Computed values

formula & symmetry & case & functional & result & measured \\
\hline
Ni2CrVO6 & R3 & double counting: following, bands: r2scan, kelvin: 600, wavelength: 633 & r2SCAN+DMFT at 600 K with no U on the anions & theoretical paramagnetic bandgap E_g in the dynamical mean-field theory optics calculation 1.7 eV; R(633 nm) from DMFT 26 %; optical absorption coefficient α at λ = 633 nm (DMFT) 10.8 per μm; photon energy at which an insulator's DMFT absorption coefficient reaches 5 μm⁻¹ 1.8 eV; solar absorptance α_s of the 200 nm insulating film (DMFT) 45 % & - \\
Mn3Ni2Zn & C2/m & - & DFT-r2SCAN & mass density 7.70 g/cm3; energy relative to competing phases 59 meV/atom; atomization energy per atom 3.58 eV per atom; Fermi-level density of states 0.44 per eV per atom & - \\
AgSe & F-43m & - & G0W0 from r2SCAN & inelastic mean free path (IMFP) of 5 eV electrons from G₀W₀ 2.6 nm; hot-hole lifetime at 2 eV (G0W0) 1.3 fs; G0W0 hole inelastic mean free path at 2 eV 0.7 nm & - \\
Fe4Ni5 & I4/mmm & - & DFT-r2SCAN & highest magnetic moment on any atom 3.04 μB; spontaneous magnetization 1.81 T; magnitude of the spin polarization at the Fermi level 69 %; min(E_non-FM) − E_FM 74 meV per magnetic atom & - \\
Sc3SiCl3 & I4132 & start: r²SCAN & G0W0 from r2SCAN & G0W0 electron lifetime at 2 eV 2.8 fs; inelastic mean free path (IMFP) of 2 eV electrons from G₀W₀ 0.2 nm; hot-hole lifetime at 2 eV (G0W0) 5.1 fs; G0W0 hole inelastic mean free path at 2 eV 0.5 nm; inelastic mean free path (IMFP) of 5 eV electrons from G₀W₀ 0.3 nm & - \\
half-Heusler TiNiSn & - & - & DFT-r2SCAN & c-axis κ_lat at 300 K from first-principles Boltzmann transport (r²SCAN) 17.70 W/(m·K) & thermal conductivity = 6.9 W/(m K) (half-Heusler, 298 K, cast, lattice part, electronic part subtracted by Wiedemann-Franz) \\
Sr3ON4 & I4/mmm & - & r2SCAN+rVV10 & shear modulus 37 GPa; Young's modulus of elasticity 96 GPa & - \\
BaOs2B2 & I4/mmm & - & DFT-r2SCAN & mass density 9.73 g/cm3; energy relative to competing phases -17 meV/atom; atomization energy per atom 6.40 eV per atom; Fermi-level density of states 0.60 per eV per atom & - \\
MgZn2N2 & P-3m1 & - & G0W0 with spin-orbit coupling & theoretical band-gap energy 1.54 eV & - \\
Mo2NiP3 & P63/mmc & spin-orbit: if heavy & phonons alone in r2SCAN, at 300 K & ρ_ph(300 K) from r2SCAN with any SOC correction 21.64 μΩ·cm; electron mean free path λ at 300 K (r2SCAN, with any SOC correction) 10.8 nm & - \\
La2Ge3Te5Se3S2 & Pmn21 & - & vdW-DF3-opt2 & enthalpy of formation -0.80 eV per atom & - \\
NaAg5Si3O9 & P212121 & - & DFT-HSE06 & theoretical direct band gap 2.61 eV & - \\